Formula  Symmetry  Case  lab value  Method  Remark  Result
manganese aluminum  P4/mmm, #123  uniaxially strained by +3% along [110], zero transverse strain  unstrained MnAl (τ, P4/mmm): ordered moment = 1.94 μB (for Mn)  BLYP  -  mean density of states in a window of roughly ±0.2 eV centred on E$_F$ 0.547 states/eV per atom; mean carrier speed at the Fermi energy 4.547 10⁵ m/s; spin polarization near the Fermi level -41.62 %; largest on-site spin moment 2.259 Bohr magnetons
Hf$_4$NbC$_4$  I4/m, #87  under biaxial strain of -2% in the (001) plane  -  DFT (r2SCAN)  -  mean density of states in a window of roughly ±0.2 eV centred on E$_F$ 0.441 states/eV per atom; elastic strain energy 15.32 meV per atom; avg. in-plane stress (+ = tension) -9.239 GPa
gray tin (tin)  -  -  -  WC  -  mean density of states in a window of roughly ±0.2 eV centred on E$_F$ 0.072 states/eV per atom
palladium trifluoride  R$\bar{3}$c, #167  under biaxial strain of +2.4% in the (10$\bar{1}$0) plane  -  DFT (r2SCAN)  -  mean density of states in a window of roughly ±0.2 eV centred on E$_F$ 0.559 states/eV per atom; elastic strain energy 2.798 meV per atom; avg. in-plane stress (+ = tension) 1.887 GPa
WCo$_2$Al  Fm$\bar{3}$m, #225  -  -  TM  -  mean density of states in a window of roughly ±0.2 eV centred on E$_F$ 0.573 states/eV per atom; mean carrier speed at the Fermi energy 3.296 10⁵ m/s; spin polarization near the Fermi level 58.08 %; largest on-site spin moment 1.257 Bohr magnetons
Mn2S3  R-3c  -  -  DFT-PBEsol  -  mean density of states in a window of roughly ±0.2 eV centred on E$_F$ 0.557 states/eV per atom; largest on-site spin moment 2.061 Bohr magnetons
Lu$_4$PAsSb$_2$  P2/m, #10  -  -  hybrid DFT (HSE06)  -  mean density of states in a window of roughly ±0.2 eV centred on E$_F$ 0.093 states/eV per atom
LuN$_2$  Fm$\bar{3}$m, #225  -  -  hybrid DFT (HSE06)  -  mean density of states in a window of roughly ±0.2 eV centred on E$_F$ 0.880 states/eV per atom; mean carrier speed at the Fermi energy 4.924 10⁵ m/s
Sr2Ni3  P-3m1  -  -  DFT-PBEsol  -  mean density of states in a window of roughly ±0.2 eV centred on E$_F$ 0.870 states/eV per atom; isotropic shear modulus μ (Hill approximation) 19.19 GPa; Young's modulus (Voigt–Reuss–Hill average) 49.70 GPa; c$_{11}$ 127.3 GPa; c$_{12}$ 40.59 GPa; c$_{13}$ 7.09 GPa
Nb$_2$Ti$_3$V$_4$  P$\bar{3}$m1, #164  under biaxial strain of +2% in the (0001) plane  -  hybrid DFT (HSE06)  -  mean density of states in a window of roughly ±0.2 eV centred on E$_F$ 0.631 states/eV per atom; elastic strain energy 11.41 meV per atom; avg. in-plane stress (+ = tension) 5.839 GPa
Hf$_7$Si  I4/mmm, #139  -  -  DFT-PBEsol  -  mean density of states in a window of roughly ±0.2 eV centred on E$_F$ 1.155 states/eV per atom
FeNiAl$_2$  P4/mmm, #123  -  -  DFT (r2SCAN)  -  mean density of states in a window of roughly ±0.2 eV centred on E$_F$ 0.469 states/eV per atom; mean carrier speed at the Fermi energy 3.456 10⁵ m/s
Au$_3$Sn$_4$  R$\bar{3}$m, #166  -  -  DFT (LDA)  -  mean density of states in a window of roughly ±0.2 eV centred on E$_F$ 0.424 states/eV per atom
Co3Pd  P-6m2  on the lattice of Co3Ni  -  mBEEF  -  mean density of states in a window of roughly ±0.2 eV centred on E$_F$ 0.684 states/eV per atom; mean carrier speed at the Fermi energy 4.092 10⁵ m/s; spin polarization near the Fermi level -59.57 %; largest on-site spin moment 1.797 Bohr magnetons
CuGeIn2O5  P3m1  -  -  DFT (r2SCAN)  -  mean density of states in a window of roughly ±0.2 eV centred on E$_F$ 0.342 states/eV per atom
In$_2$Sn$_7$  P$\bar{3}$1m, #162  under biaxial strain of -0.5% in the (0001) plane  -  TM  -  mean density of states in a window of roughly ±0.2 eV centred on E$_F$ 0.452 states/eV per atom
Pt7Pd  Fm-3m  +1.5% biaxial strain in the (001) plane  -  TM  -  mean density of states in a window of roughly ±0.2 eV centred on E$_F$ 1.855 states/eV per atom; elastic strain energy 4.738 meV per atom; avg. in-plane stress (+ = tension) 3.143 GPa
CsKUBr$_6$  F$\bar{4}$3m, #216  under biaxial strain of +1.5% in the (111) plane  -  r2SCAN-L  doubtful: the cells may be in different spin or electronic states, so their differences needn't come from the stated change  mean density of states in a window of roughly ±0.2 eV centred on E$_F$ 0.632 states/eV per atom; largest on-site spin moment 2.082 Bohr magnetons
Ru$_2$Hf$_2$C$_3$  C2/m, #12  uniaxially strained by +2.25% along [001], zero transverse strain  -  DFT (r2SCAN)  -  mean density of states in a window of roughly ±0.2 eV centred on E$_F$ 0.511 states/eV per atom; elastic strain energy 6.985 meV per atom; tension-positive uniaxial stress 7.817 GPa
Ga$_5$NSb$_4$  Imm2, #44  -  -  DFT-PBEsol  -  mean density of states in a window of roughly ±0.2 eV centred on E$_F$ 0.099 states/eV per atom
Sc$_2$NiCu$_2$  I4/mmm, #139  -  -  vdW-DF3-opt2  -  mean density of states in a window of roughly ±0.2 eV centred on E$_F$ 0.510 states/eV per atom
TaNiGa  Cmcm, #63  -  -  rSCAN  -  mean density of states in a window of roughly ±0.2 eV centred on E$_F$ 0.392 states/eV per atom
NbMoCr$_3$C$_2$  Cm, #8  -1% [001] uniaxial strain  -  HSEsol  doubtful: the average over energy may be far from the value at the Fermi level itself, and can even change the other way  mean density of states in a window of roughly ±0.2 eV centred on E$_F$ 0.401 states/eV per atom
Cr2Ir2CoNi  Pm  -  -  WC  -  mean density of states in a window of roughly ±0.2 eV centred on E$_F$ 0.982 states/eV per atom